DFT results

With DFT (PBEsol), we obtain for omega-Fe (remark: doubtful; without LO-TO splitting) a top zone-centre optical mode of 351 cm^-1.